Simulation summary

PET-OMat-S (machine-learned potential) predicts that rhombohedral RbK₂YI₆ (#148) has an E_f of -1.6 eV/atom.

r2SCAN predicts that monoclinic BeAg₂IBr₃ (#8) has a volume per atom of 31 Å³/atom.

r2SCAN gives cubic TiOsCoGa (#216) (remark: without LO-TO splitting) a highest optical phonon frequency at Γ of 271 cm^-1.

When unstrained Li2O (Fm-3m) is measured, the static permittivity is 8.8 (polycrystal, 298 K). BLYP predicts that cubic dilithium oxide (#225) (+4.5% uniaxial strain along [001], other dimensions held) has a static εr of 9.